Calculated properties

Within a mean-field microkinetic model on r2SCAN+rVV10//rev-vdW-DF2 (worse than guessing on published processes), thermal ALD of TiN on N/Ti-terminated TiN(100) from Ti(N(CH3)2)3Cp, then N2H4 (doses: 10 Pa for 2 s then 100 Pa for 10 s, with 5 s purges) (remark: this model missed its lab check; the model lacks some of a nitride's states, so a lack of growth may be false; growth from the precursor alone may be false; the model has no sink for the precursor's carbon, so any that stays limits growth; no growth of TiN; that may be false, as this functional puts deposition too far uphill; not yet steady) is found to have a net N loading per cycle at T = 300 °C of 0.011 atoms/nm² and a net Ti loading per cycle at T = 300 °C of 0.011 atoms/nm².
a vacant O site with nitrogen introduced, located close to where amorphous Al2O3 meets the (001) face of bixbyite In2O3 (z = 1.2 Å into amorphous Al2O3, with z = 0 at interface 1) was studied in r2SCAN (remark: one site in one model; a lower structure may be missing; includes a wider rearrangement of the stack; not checked against measurements), where its E_b vs. free N atom (E_F = E_v + E_g/2 in bixbyite In2O3, > 0 if bound) equals 1.81 eV.
Within r2SCAN with a full core hole, an O atom (neighbours Zn at 2.00 Å (which has 5 O), Zn at 2.02 Å (5 O), Zn at 2.05 Å (4 O), In at 2.18 Å (5 O)) in amorphous InGaZnO4 (cooled at 3 K/ps) (defect-free, quenched sample 5, 1 eV broadening, energy scale calibrated to ZnO's measured peak) (remark: such values missed their lab check; a learned potential made the glass) is found to have an O K-edge absorption threshold (taken at a cross-section of 0.25 Mb) of 531.70 eV, a center of gravity of the O K-edge absorption from 528 to 548 eV of 538.52 eV, a position of the 1st of 3 absorption peaks at the O K edge of 533.9 eV, an E_peak (O K-edge XAS, 2nd of 3 peaks) of 538.1 eV and an energy of the 3rd of 3 peaks in the O K-edge XAS spectrum of 545.3 eV.
Sulfur replacing nitrogen in beta-Si3N4 (N position 2c on the triad axis, defect charge -1, n_defect = 1 × 10²⁰ cm⁻³, carrier–phonon scattering omitted) was studied in HSE06 (partly with r2SCAN force constants) + T-matrix and Boltzmann transport (remark: the same calculation in r2SCAN missed its lab check on dopants that give free carriers; this method makes the pure crystal's conductivity far too high), where its average inverse relaxation time for phonon-defect scattering at 2 THz (mass term only) equals 0.055 ns⁻¹, its average inverse relaxation time for phonon-defect scattering at 3 THz (mass term only) equals 0.40 ns⁻¹, its average inverse relaxation time for phonon-defect scattering at 4 THz (mass term only) equals 0.91 ns⁻¹, its average inverse relaxation time for phonon-defect scattering at 6 THz (mass term only) equals 11 ns⁻¹, its average inverse relaxation time for phonon-defect scattering at 8 THz (mass term only) equals 44 ns⁻¹ and its average inverse relaxation time for phonon-defect scattering at 12 THz (mass term only) equals 26 ns⁻¹.
N diffusion along the Σ7 (21-30)[0001] symmetric tilt grain boundary in hcp Ru was studied in RPBE (remark: the same calculation in r2SCAN missed its lab check), where its segregation energy from the Ru lattice interior, most stable bulk site as reference (negative = stable segregation) equals -1.58 eV.
Ga-site-doped GaAs (F-43m) with 6.9×10²⁰ Hf atoms per cm³ (3.12% of that sublattice) (without spin-orbit coupling, periodic arrangement of neutral dopant atoms, undoped bulk r2SCAN cell dimensions) was studied in LAK on r2SCAN geometries (remark: not checked against measurements), where its mean energy of the lowest majority-spin Hf d level in the conduction band above the valence band edge equals 1.56 eV, its E_min(Hf d, majority spin, CB) − E_VBM equals 1.45 eV, its upper edge of the lowest majority-spin Hf d band in the conduction band, above the VBM equals 1.69 eV, its electron filling of the lowest-lying majority-spin hafnium d level within the conduction band equals 49 % and its Hf weight of the lowest majority-spin Hf d level in the conduction band equals 63 %.
Within G0W0@ωB97X-D3(BJ)//ωB97X-D3(BJ), gaseous NiCp2 (name: bis(cyclopentadienyl)nickel) (remark: not checked against measurements) is found to have an IE of occupied level 19, numbered from the top with degenerate levels merged of 17.8 eV, an IE of occupied level 20, numbered from the top with degenerate levels merged of 22.3 eV and an IE of occupied level 21, numbered from the top with degenerate levels merged of 26.9 eV.
Within LAK with a full core hole on r2SCAN geometries, an O atom (neighbours In at 2.04 Å (which has 5 O), Zn at 2.06 Å (5 O), Zn at 2.12 Å (4 O), In at 2.13 Å (5 O)) in In-Zn-O in the amorphous phase (In:Zn at. ratio 1:2) (defect-free, melt-quenched sample 2, broadened by 1 eV, energy scale aligned to the experimental peak of ZnO) (remark: such values missed their lab check; a learned potential made the glass) is found to have a position of the 5th of 5 absorption peaks at the O K edge of 545.7 eV.
Within PBE0-D3(BJ)/SMD//B3LYP-D4, H2O(aq) + In(OH)2(OInCl2(H2O))(H2O)(aq) → InCl2(OH)(H2O)(aq) + In(OH)3(H2O)(aq) (in pure water, 1 M undissociated molecules, continuum solvation only) (remark: checked against only a few measurements) is found to have a Gibbs free energy of reaction at 25 °C of 46.3 kJ/mol.
Within HSE06, B on Si's site next to N on O's site in HfSiO4 (space group I41/amd) (in its lowest form at each charge) (remark: the pair may not be bound; not checked against measurements) is found to have a minimum principal component of the elastic dipole tensor, charge state -2, Fermi level at the valence band maximum (positive for expansion) of -3.9 eV, an intermediate principal value of the elastic dipole tensor (positive = expansive) for charge state -2, Fermi level at the VBM of -2.8 eV and a most positive principal value of the elastic dipole tensor for charge state -2, Fermi level pinned at the VBM (positive for an expansive defect) of -1.6 eV.
Within r2SCAN+rVV10, a Nb atom (in Cl3Nb; bonded to 3 Cl, and to 2 O of the surface) of the adsorbed product of the step O-H* + O-NbCl4* → (O)2NbCl3* + HCl (earlier: NbCl5 binds at O-H and loses Cl as HCl) on amorphous SiO2 with 4.1 OH per nm² (coverage 0.69 per nm²) (remark: one small patch, and a learned potential made the glass; the surface is metastable, as it has a lower form; the product may have lower forms) is found to have a smallest bond length d(Nb–Cl) of 2.26 Å, a distance from Nb to its farthest bonded Cl neighbor of 2.37 Å, a d_min(Nb_ads–O_surf) of 1.84 Å, a length of the longest bond from niobium to surface oxygen of 1.89 Å and a vertical position with respect to the top non-H surface atom prior to adsorption of 1.0 Å.
Within PBEsol at r2SCAN's lattice, sodium replacing copper next to the hydrogen interstitial in cuprite Cu2O (charge +1, C1 symmetry, local vibrational mode: the highest of 6, mainly a stretch of O-H) (remark: the structure may be metastable in r2SCAN) is found to have a harmonic wavenumber ν̃ of 3138 1/cm.
Within ωB97X-D3(BJ), the gas-phase protolysis Ti(OH)2F2 + H2O → Ti(OH)3F + HF is found to have an entropy change from separated reactants to the transition state on the singlet potential energy surface at 298 K and 1 bar of -171.7 J/(mol K) and a ΔE_ZPE (singlet TS minus separated reactants) of 2.8 kJ/mol.
4L GaSe (AbbA/BccB/CbbC/BccB) (site letters run upward through the stack, cations lowercase and anions uppercase) was studied in r2SCAN+rVV10 (remark: not checked against measurements), where its interlayer E_bind (per interface) equals 15.03 meV/Å², its Δφ (electrostatic potential in vacuum, above minus below) equals -19.1 mV and its out-of-plane polarization P_2D (positive upward) equals -0.169 pC/m.
a 5-layer stack of H-MoTe2 in AbA BcB AbA CaC AbA stacking (site letters run upward through the stack, cations lowercase and anions uppercase) was studied in LDA (remark: not checked against measurements), where its atom-averaged electrostatic potential of layer 2 minus that of layer 1 (counting from the bottom) equals -48.6 mV, its atom-averaged electrostatic potential of layer 3 minus that of layer 2 (counting from the bottom) equals 62.7 mV, its atom-averaged electrostatic potential of layer 4 minus that of layer 3 (counting from the bottom) equals 65.0 mV and its atom-averaged electrostatic potential of layer 5 minus that of layer 4 (counting from the bottom) equals -75.5 mV.
Within PBEsol, polar orthorhombic (Pca21) HfO2 with Y on 9.38% of the cation sites and V on 9.38% of the cation sites (cell relaxed to zero stress, single Hf26Y3V3O64 SQS, all units switched together through Pbcm, oxygen penetrating the cation planes) (remark: the same calculation in r2SCAN+rVV10 missed its lab check; real films switch at far lower fields) is found to have a theoretical intrinsic coercivity from the steepest slope of the polarization-reversal path, forward of 14.0 MV/cm and a theoretical intrinsic coercivity from the steepest slope of the polarization-reversal path, backward of 13.8 MV/cm.
Within BEEF-vdW on rescaled rev-vdW-DF2 geometries, substitutional Br replacing one N atom in the outermost plane of the N-terminated ε-TaN(10-11) surface (bromine relaxes away from the ideal site) (remark: the same calculation in rev-vdW-DF2 missed its lab check on pure metals) is found to have a substitution energy of Br for N, Br from gaseous HBr minus ½ H2, N returned to gaseous NH3 minus 3/2 H2 of -0.21 eV and a solute segregation energy (zero at the corresponding site 4.8 Å deep, negative where this site is more stable) of -7.86 eV.
aniline adsorbed on Si(111), with one F on each top Si atom (coverage 0.87 per nm², intact) was studied in r2SCAN+rVV10 (remark: not checked against measurements; the gap nearly closes, so it's sensitive to the cell and method; an idealized termination), where its adsorption energy (negative if bound) equals -0.39 eV.
Within PBE0-D3(BJ)/SMD//B3LYP-D4 with no outer waters, the aqueous conversion of [Ce(C2H6O2)(H2O)6]³⁺ (distorted square antiprismatic, doublet, ligand bound by 2 alcohol OH, protonated at coordinated alcohol O ×2) to [Ce(C2H6O2)(H2O)8]³⁺ (tricapped trigonal prismatic, doublet, ligand bound by 1 alcohol OH, protonated at alcohol O and coordinated alcohol O) (balanced by liquid water; ligand, in any protonation state: ethylene glycol) (remark: not checked against measurements) is found to have a Gibbs energy change under standard-state conditions at 25 °C of 5.7 kJ/mol.
Within HSE06 ΔSCF, an O atom (bonded to 1 Al at 1.73 Å, 1 Zn at 1.94 Å and 1 In at 2.06 Å; 2.8 Å from the defect's centre; 0.2 Å into the amorphous In3GaZn2O8 from the interface) at an O vacancy with added H (charge +1; 0.8 Å into the amorphous In3GaZn2O8 from the interface) in a stack of amorphous Al2O3 on amorphous In3GaZn2O8 (remark: atoms' shifts narrowly missed their lab check; one small model of the interface) is found to have an O 1s chemical shift from the average binding energy in the bulk-like region of the amorphous In3GaZn2O8 in the absence of the defect of 0.94 eV.
Within harmonic transition-state theory on RPBE//rev-vdW-DF2, the reaction Ni(CH2CHCH2)(Cp)* → Ni(cyclo[CCHCHCHCH])(CH2CHCH2)* + H* on Si-terminated NiSi2(111) precovered with 15.6 Ni per nm² (1.15 nm² surface supercell) (remark: may be too fast, as any rise to the separated fragments isn't counted) is found to have a log10 of the forward rate constant in s⁻¹ at 200 °C of 3.7, a log10 of the forward rate constant in s⁻¹ at 300 °C of 5.4, a log10 of the forward rate constant in s⁻¹ at 400 °C of 6.6 and a log10 of the reactive sticking coefficient at 300 °C of -9.6.
Within B3LYP-D4/C-PCM, the second transition state in the aqueous oxidation of the Si-Sb bond of SiF3-SbH2 (a cluster model of antimony-doped silicon) by HO2⁻ (3 further explicit waters, etchant at 1 mol/L, multistep oxidation; at this point: Sb-O forms, Si-Sb breaks, O-O breaks and H transfer) is found to have a Si–Sb_LG distance (LG: leaving group) of 2.737 Å and an absolute value of the imaginary frequency of 275 1/cm.
A Ga atom (bonded to 4 O; 3.22 Å from the defect) at an O vacancy holding two H (charge 0; as two H on metals; the missing O was bonded to 3 Ga; nearest metals Ga at 1.7 Å, Ga at 2.1 Å, Ga at 2.9 Å, Ga at 3.2 Å and Ga at 3.5 Å) in amorphous Ga2O3 was studied in LAK on r2SCAN geometries (remark: such values missed their lab check; a learned potential made the glass), where its ⁷¹Ga quadrupole coupling constant (C_Q) equals -22.6 MHz.
Within DD-PBE0 on HSE06 geometries, strontium replacing hafnium next to tantalum replacing hafnium in monoclinic HfO2 (charge -2, spin 1/2, about C1 symmetry, nucleus: O with 1 Ta at 2.04 Å and 2 Hf at 2.06 to 2.12 Å, 2.04 Å from the atom with the most spin) is found to have a Fermi contact hyperfine coupling a_iso of ¹⁷O of 3.50 MHz, a ¹⁷O anisotropic HFCC A_aniso (A∥ = A_iso + 2A_aniso) of -3.44 MHz and a net spin within the atom's Voronoi cell of 0.038 electrons.